First-principles data

r2SCAN run on rubidium lead tin hydride Rb2PbSnH2 [R3m] finished: magnetization M = 0.00 Bohr magnetons per atom
r2SCAN run on κ-gallium(III) oxide [Pna2_1] finished: magnetization M = 0.00 Bohr magnetons per atom
PBE run on Ti2TcAg intermetallic [P4/mmm] finished: magnetization M = 0.00 Bohr magnetons per atom
r2SCAN run on zinc fluoride [I4_1/amd] finished: magnetization M = 0.00 Bohr magnetons per atom
r2SCAN run on strontium metaniobate [R3] finished: magnetization M = 0.00 Bohr magnetons per atom
r2SCAN run on LaReCN2 [P4/mmm] finished: magnetization M = 0.00 Bohr magnetons per atom
r2SCAN run on strontium titanium nitride SrTi2N3 [Immm] finished: magnetization M = 0.00 Bohr magnetons per atom
r2SCAN run on scandium pyrogermanate [I-42d] finished: magnetization M = 0.00 Bohr magnetons per atom